{"formula": "reaction step from Al(CH3)2* and WOF4* to Al(CH3)2F* and WOF3* on the W(110) facet", "xc": "harmonic transition-state theory on RPBE//rev-vdW-DF2", "remark": "a bond is so stretched that an adsorbate may be little more than its pieces; only an estimate, as no saddle converged", "log10 of the backward rate constant in s⁻¹ (300 °C, per site at unit coverages)": 1.6}
{"formula": "free pair of neutral chromium and xenon atoms", "case": "lowest-energy electronic solution found, head-on encounter, energy as ECM", "xc": "scalar-relativistic r2SCAN", "remark": "not checked against measurements", "distance of closest approach (at 1 eV) [Å]": 2.375, "distance of closest approach (at 3 eV) [Å]": 2.093, "distance of closest approach (at 10 eV) [Å]": 1.764, "distance of closest approach (at 30 eV) [Å]": 1.458, "distance of closest approach (at 100 eV) [Å]": 1.140, "distance of closest approach (at 300 eV) [Å]": 0.874}
{"formula": "the reaction CH3CH2C(O)CHCHCHCH* → CH3CHC(O)CHCHCHCH* + H* on Ni(111)", "xc": "optB88-vdW//rev-vdW-DF2", "remark": "not checked against measurements; close to its periodic image, so may depend on the cell's size", "reaction energy (each species adsorbed separately) [eV]": -0.12}
{"formula": "an isolated pair of neutral H and Sc atoms", "case": "lowest electronic state found, head-on collision, by centre-of-mass energy", "xc": "scalar-relativistic LDA", "remark": "not checked against measurements", "distance of closest approach (at 1000 eV) [Å]": 0.1378, "distance of closest approach (at 3000 eV) [Å]": 0.0658}